{"compound": "TiCrGeC", "space_group": "P-3m1", "method": "r2SCAN", "mean local plus induced spin moment per Cr atom [Bohr magnetons]": 2.29}
{"compound": "cubic double perovskite Sr2CrTaO6", "method": "r2SCAN+U", "mean local plus induced spin moment per Cr atom [Bohr magnetons]": 3}
{"compound": "Cs2TcICl5", "space_group": "I4mm", "method": "r2SCAN+rVV10", "mean local plus induced spin moment per Tc atom [Bohr magnetons]": 3}
{"compound": "SrVSi2O6", "space_group": "C2/c", "method": "r2SCAN+U", "mean local plus induced spin moment per V atom [Bohr magnetons]": 3}
{"compound": "KAgRhF6", "space_group": "P312", "method": "r2SCAN", "mean local plus induced spin moment per Rh atom [Bohr magnetons]": 1}
{"compound": "Sc2RhAl3", "space_group": "P63/mmc", "method": "r2SCAN", "mean local plus induced spin moment per Sc atom [Bohr magnetons]": 0.16}
{"compound": "AgZn2F6", "space_group": "C2/m", "method": "r2SCAN", "mean local plus induced spin moment per Ag atom [Bohr magnetons]": 1}
{"compound": "Ag2VF6", "space_group": "P42/mnm", "method": "r2SCAN+U", "mean local plus induced spin moment per V atom [Bohr magnetons]": 1}
{"compound": "MgMnFeO4", "space_group": "P4122", "method": "r2SCAN", "mean local plus induced spin moment per Mn atom [Bohr magnetons]": 3.7, "mean local plus induced spin moment per Fe atom [Bohr magnetons]": 4.7}
{"compound": "Cs2MnPo2", "space_group": "Ibam", "method": "r2SCAN", "mean local plus induced spin moment per Mn atom [Bohr magnetons]": 4.9}
{"compound": "NiGaCrO4", "space_group": "Imma", "method": "r2SCAN+U", "mean local plus induced spin moment per Ni atom [Bohr magnetons]": 2, "mean local plus induced spin moment per Cr atom [Bohr magnetons]": 3}
{"compound": "Pd2VSe4", "space_group": "C2/m", "method": "r2SCAN", "mean local plus induced spin moment per V atom [Bohr magnetons]": 1.7}
{"compound": "SrCr2F6", "space_group": "C2/m", "method": "r2SCAN+U", "mean local plus induced spin moment per Cr atom [Bohr magnetons]": 4}
{"compound": "Mg3CoRh2Sn3", "space_group": "P-62m", "method": "r2SCAN", "mean local plus induced spin moment per Co atom [Bohr magnetons]": 0.77}
{"compound": "YScCo2Ge2", "space_group": "P-3m1", "method": "r2SCAN", "mean local plus induced spin moment per Co atom [Bohr magnetons]": 1.06}
{"compound": "LiEuVF6", "space_group": "C2/c", "method": "r2SCAN+U", "mean local plus induced spin moment per Eu atom [Bohr magnetons]": 6.9, "mean local plus induced spin moment per V atom [Bohr magnetons]": 2.09}
{"compound": "TiV2O4", "space_group": "Fd-3m", "method": "r2SCAN", "mean local plus induced spin moment per V atom [Bohr magnetons]": 2.72}
{"compound": "Na2MnCr2Se6", "space_group": "C2/m", "method": "r2SCAN", "mean local plus induced spin moment per Mn atom [Bohr magnetons]": 3, "mean local plus induced spin moment per Cr atom [Bohr magnetons]": 3}
{"compound": "RbBe2VF8", "space_group": "R-3", "method": "r2SCAN+U", "mean local plus induced spin moment per V atom [Bohr magnetons]": 2}
{"compound": "Mn2HfTe4", "space_group": "C2/m", "method": "r2SCAN", "mean local plus induced spin moment per Mn atom [Bohr magnetons]": 4.82}
{"compound": "Mn2VSi", "space_group": "Fm-3m", "method": "r2SCAN", "mean local plus induced spin moment per Mn atom [Bohr magnetons]": 0.77, "mean local plus induced spin moment per V atom [Bohr magnetons]": 0.54}
{"compound": "V2Cr2Al", "space_group": "R-3m", "method": "r2SCAN", "remark": "With all its spins parallel, the crystal lies 56 meV per spin above this order in r2SCAN, which is far less than in the model. So its spins don't follow the model, and none of these values can be relied on", "mean local plus induced spin moment per V atom [Bohr magnetons]": 1.59, "mean local plus induced spin moment per Cr atom [Bohr magnetons]": 2.25}
{"compound": "Mn(OH)Br", "space_group": "C2/m", "method": "r2SCAN+U+rVV10", "mean local plus induced spin moment per Mn atom [Bohr magnetons]": 5}
{"compound": "Fe2AuAl3", "space_group": "P4/mmm", "method": "r2SCAN", "remark": "With all its spins parallel, the crystal lies 40 meV per spin above this order in r2SCAN, which is far less than in the model. So its spins don't follow the model, and none of these values can be relied on", "mean local plus induced spin moment per Fe atom [Bohr magnetons]": 1.4}